Formula  Symmetry  Case  Method  Remark  Result
intermetallic SrCaAuAl  #38  neutral interstitial Ca, supercell of 24 atoms  DFT-PBEsol  -  average DOS within approximately ±0.4 eV of the Fermi level 0.626 states/eV per atom
cobalt zirconium silicide (Co2ZrSi2)  #139  Cd replacing Co, Cd doping level: 25%  DFT-HSE06  -  average DOS within approximately ±0.4 eV of the Fermi level 0.325 states/eV per atom
Pu3Al  P4mm  Ga substituting for Al, 1 in 8  DFT (LDA)  -  average DOS within approximately ±0.4 eV of the Fermi level 2.575 states/eV per atom; net magnetic moment of the simulation cell (spin only) 0.047 μB; largest atomic spin magnetic moment 3.475 μB
Y8CP3S4  #166  neutral vacancy on the Y sublattice (next to 3 P and 3 S), supercell of 32 atoms  DFT-HSE06  -  average DOS within approximately ±0.4 eV of the Fermi level 0.163 states/eV per atom
lanthanum bismuth ruthenium oxide (LaBiRu2O6)  #146  Pb replacing Bi, substituted fraction x = 1/4  optB86b-vdW  doubtful: the average over energy may be far from the value at the Fermi level itself, and can even change the other way  average DOS within approximately ±0.4 eV of the Fermi level 0.741 states/eV per atom
titanium tantalum carbide (Ti3TaC)  #12  F replacing C, substituted fraction x = 1/6  r²SCAN+SOC  -  average DOS within approximately ±0.4 eV of the Fermi level 1.012 states/eV per atom
intermetallic Ni2In3  #164  Ta replacing In (6-fold site), substituted fraction x = 1/18  optB88-vdW  -  average DOS within approximately ±0.4 eV of the Fermi level 0.394 states/eV per atom
intermetallic Sr2Rh3Sn  #166  -  M06-SX  -  average DOS within approximately ±0.4 eV of the Fermi level 0.343 states/eV per atom
Heusler MnFe2Si  -  Ti replacing Fe, substituted fraction x = 1/16  DFT-r2SCAN  doubtful: the cells may be in different spin or electronic states, so their differences needn't come from the stated change  average DOS within approximately ±0.4 eV of the Fermi level 0.639 states/eV per atom; DOS spin polarization near E_F 54.49 %; net magnetic moment of the simulation cell (spin only) 26.02 μB
titanium copper germanide (TiCu2Ge)  #123  Si replacing Ge, Si doping level: 25%  DFT-HSE06  -  average DOS within approximately ±0.4 eV of the Fermi level 0.303 states/eV per atom
Co5NiPt2  Amm2  -  N12  -  average DOS within approximately ±0.4 eV of the Fermi level 1.194 states/eV per atom; DOS spin polarization near E_F -63.06 %; largest atomic spin magnetic moment 1.685 μB
intermetallic Ca4CuGa  #97  neutral O interstitial, supercell of 24 atoms  HSEsol  -  average DOS within approximately ±0.4 eV of the Fermi level 0.631 states/eV per atom
Hf2GeSb  R3m  -  DFT-r2SCAN  -  average DOS within approximately ±0.4 eV of the Fermi level 0.470 states/eV per atom
Y2Sc4Ge3O2  #139  neutral H interstitial, supercell of 33 atoms  GAM  -  average DOS within approximately ±0.4 eV of the Fermi level 0.425 states/eV per atom
YHf5N6  C2/m  -  DFT-PBEsol  -  average DOS within approximately ±0.4 eV of the Fermi level 0.270 states/eV per atom; Voigt–Reuss–Hill shear modulus 167.7 GPa; modulus of elasticity (Hill average) 415.0 GPa; Hill-averaged Poisson ratio 0.238; longitudinal acoustic velocity (polycrystalline average) 6.239 km s⁻¹; v_t (polycrystal) 3.660 km s⁻¹
intermetallic NbRh2Zn  #139  neutral vacancy on the Rh sublattice, supercell of 32 atoms  SG4  -  average DOS within approximately ±0.4 eV of the Fermi level 0.466 states/eV per atom